DLPNO-CCSD(T)/CBS//B3LYP-D4 plus ωB97M-V/SMD solvation predicts that HF2⁻ attack on SiH2(SiH3)–Br (molecular model of silicon after a halogen etch) in water with rupture of the Si–Br bond (3 further explicit waters, etchant at 1 mol/L, associative path) (remark: this method missed its lab check; no saddle was found, so a constrained structure stands in for it; in ωB97M-V/SMD it lies below a neighboring minimum, so is no barrier from that side) has a ΔG‡(TS1) vs. separated reactants (Si–F formation, 25 °C) of 27.0 kJ/mol.

ωB97M-V//ωB97X-D3(BJ) predicts that gaseous MoOCl(OEt)⁻ (doublet, anion of: chloro(ethoxo)oxomolybdenum) has a ΔE_elec (quartet − doublet) of 0.32 eV.

ωB97M-V/SMD//B3LYP-D4 predicts that the wet-etch step in which acid hydrolysis with H3O⁺(aq) breaks the B-O bond of B(OH)2-OSi(OH)3 (model cluster for borosilicate glass) (no further explicit waters, etchant at 1 mol/L, associative path) (remark: this method missed its lab check; with so few waters the separated reactants lie too high, so the etchant seems too reactive) has a ΔG(separated reactants → reactant complex) at 25 °C of -8.5 kJ/mol, a ΔG‡(TS1) vs. separated reactants (B–O formation, 25 °C) of 67.9 kJ/mol, a Gibbs free energy of the intermediate (adduct) relative to the separated reactants at 25 °C of 51.8 kJ/mol and a G(product complex) − G(separated reactants) at 25 °C of 17.1 kJ/mol.

r²SCAN predicts that aluminium nitride (P6_3mc) (wurtzite structure, in tension along [2-1-13], other stresses relaxed) has a strain perpendicular to both the pulling direction and [01-10] at 26.2% axial extension of -12.9 %.

rev-vdW-DF2//r2SCAN+rVV10 gives the reaction C4H10O3P* + H2 → BuPO3H2 + H* at a full inhibitor layer of butylphosphonic acid (bound by BuPO3H2 → PC4H10O3* + ½ H2; 5.7 per nm²) on Ru(0001) (clean surface) (1.57 nm² cell) (remark: r2SCAN+rVV10 missed its lab check on layers' densities and losses; other bonds change too) a reaction energy between isolated reactants and isolated products of 1.03 eV and a by-product desorption energy of 0.49 eV.

r2SCAN-D4//ωB97X-D3(BJ) predicts that dissociative electron ionisation of an isolated MnI2 molecule into MnI⁺, atomic iodine and 2 outgoing electrons (remark: not checked against measurements; includes a large, rough spin-orbit shift) has a 0 K thermochemical threshold energy of 10.85 eV.

ωB97M-V/SMD//B3LYP-D4 gives the Ge–F cleavage reaction of Ge(OH)3-F with OH⁻ in water (3 further explicit waters, etchant at 1 mol/L, associative path) (remark: this method missed its lab check; the change with temperature is unreliable) a free energy of activation ΔG_act (80 °C, max. rise from reactants or any prior minimum) of 26.7 kJ/mol and a log10 of the Eyring rate constant per bond (s⁻¹) at 80 °C and 1 M etchant of 8.9.

r2SCAN+rVV10 gives a rutile TiO2/SiO2 (001) superlattice (2 and 2 cation planes in turn, stress-free, space group P-421m) (remark: not checked against measurements) a mean bond distance around Ti of 1.940 angstrom, a shortest Ti bond length of 1.932 angstrom, an effective coordination number of Ti of 6, a largest titanium shift from the ideal position of 0.02 angstrom, a mean bond distance around Si of 1.794 angstrom and a shortest Si bond length of 1.766 angstrom.

r2SCAN with semicore states predicts that a Zn atom (bonded to 4 O at 1.89 to 2.10 Å) in amorphous InGaZnO4 of low density (5.53 g/cm³) (defect-free, quenched sample 8) (remark: such values missed their lab check; a learned potential made the glass) has a ⁶⁷Zn NQCC (C_Q) of 20.4 MHz.

HSE06 on r2SCAN geometries predicts that an O atom (bonded to 2 In and 2 Zn; 3.62 Å from the defect) at an O vacancy (charge 0; the missing O was bonded to 2 In, 1 Ga and 1 Zn; nearest metals In at 1.5 Å, In at 1.7 Å, Ga at 2.3 Å, Zn at 2.9 Å and Ga at 3.4 Å) in amorphous 3:1:2 indium-gallium-zinc oxide (remark: such values missed their lab check; a learned potential made the glass; includes a lasting rearrangement of the glass) has an oxygen-17 quadrupolar coupling C_Q of 2.80 MHz.

transition-state theory on r2SCAN+rVV10 predicts that the reaction Si-O + H2O → Si-OH + H-O of one molecule with one Si-O bond in amorphous CaMgSi2O6 (at one 1.7 Å bond picked for a low transition state, with the attacked Si bonded to 5 O, and the leaving O to 2 Si at an angle of 126° to the bond) (remark: not checked against measurements; a learned potential made the glass; other bonds change too; may be several orders of magnitude too high; the search is unsure in glasses with a metal; no tunnelling or back reaction) has a log10 of the reaction rate per bond in s⁻¹ at 25 °C, in equilibrium with the gas at 1 bar of 7.6.

scalar-relativistic ωB97M-V gives the Cr–Cs pair (neutral atoms, isolated) (lowest electronic state found, relative to the separate atoms) (remark: not checked against measurements) an interaction potential at an internuclear distance of 2.2 Å of 1.546 eV, an interaction potential at an internuclear distance of 2.4 Å of 0.475 eV, an interaction potential at an internuclear distance of 2.6 Å of -0.151 eV, an interaction potential at an internuclear distance of 2.8 Å of -0.535 eV and an interaction potential at an internuclear distance of 3 Å of -0.766 eV.

r2SCAN + harmonic transition-state theory predicts that C_i diffusion in ruthenium monosilicide (Pm-3m) (remark: not checked against measurements; most of the impurity would be trapped at vacancies, so a measured diffusivity would be lower) has a log₁₀[D(100 °C)/(m² s⁻¹)] of -27.6, a log₁₀[D(400 °C)/(m² s⁻¹)] of -18.0, a log₁₀[D(800 °C)/(m² s⁻¹)] of -13.6, an apparent activation energy of the diffusion coefficient at 400 °C of 1.59 eV and a log10 of the diffusion pre-exponential factor D0 (m²/s) at 400 °C of -6.1.

CCSD(T)//ωB97X-D3(BJ) predicts that the gas-phase dissociative ionization e⁻ + CoHF → CoF + H⁺ + 2 e⁻ (remark: not checked against measurements; a ground state's spin is unsure) has a 0 K thermochemical threshold energy of 16.66 eV.

HSE06 gives Ti at an interstitial site (Ti_i) in monoclinic hafnium(IV) oxide (net spin 1 μB at charge +3 and 0 μB at charge +2) (remark: the spin is unsure; such values missed their lab check) a reorganisation energy λ for q = +3, starting at the q = +2 equilibrium geometry of 0.93 eV, a Huang–Rhys factor on the q = +3 potential energy surface, starting from the q = +2 structure of 27, an energy of the effective phonon mode at charge +3, 1D configuration coordinate for the +3/+2 transition of 27 meV, a reorganisation energy λ for q = +2, starting at the q = +3 equilibrium geometry of 0.97 eV, a Huang–Rhys factor on the q = +2 potential energy surface, starting from the q = +3 structure of 30 and an energy of the effective phonon mode at charge +2, 1D configuration coordinate for the +3/+2 transition of 26 meV.

r2SCAN with semicore states gives an O atom (bonded to 1 In and 3 Zn at 1.94 to 2.13 Å) in amorphous 2:1:3 indium-gallium-zinc oxide (defect-free, quenched sample 2) (remark: such values missed their lab check; a learned potential made the glass) an oxygen-17 quadrupolar coupling C_Q of 1.70 MHz.